{"formula": "clean (110) surface of RuAl", "case": "C atom (bonded to 3 F, and to Ru of the surface) of intact adsorbed CF3, adsorbed at an areal density of 1.00/nm²", "xc": "r2SCAN+rVV10", "remark": "at best metastable, as a reacted form is lower", "shortest C–F bond [Å]": 1.35, "longest C–F bond [Å]": 1.45, "C–Ru bond length to the surface [Å]": 2.08, "height above the topmost non-hydrogen atom of the adsorbate-free surface [Å]": 2.1}
{"formula": "OH-terminated α-cristobalite SiO2(101) bearing 4.9 single Si–OH groups per square nanometer", "case": "C atom (in a molecule with no bond to the surface; bonded to 3 F and C) of intact adsorbed CF3COOH, adsorbed at an areal density of 0.61/nm²", "xc": "r2SCAN+rVV10", "shortest C–F bond [Å]": 1.33, "longest C–F bond [Å]": 1.34, "internuclear distance of the carbon-carbon bond [Å]": 1.55, "height above the topmost non-hydrogen atom of the adsorbate-free surface [Å]": 2.0}
{"formula": "amorphous HfO2 with 6.7 OH groups/nm²", "case": "C atom (in C5HF6O2; bonded to 3 F and C; one of 2 alike) of reacted hexafluoroacetylacetone (enol) (split into C5HF6O2 (on Hf) and H (on O)), adsorbed at an areal density of 0.84/nm²", "xc": "r2SCAN+rVV10", "remark": "one small patch, and a learned potential made the glass; other products may be lower", "shortest C–F bond [Å]": 1.33, "longest C–F bond [Å]": 1.35, "internuclear distance of the carbon-carbon bond [Å]": 1.55, "height above the topmost non-hydrogen atom of the adsorbate-free surface [Å]": 0.5}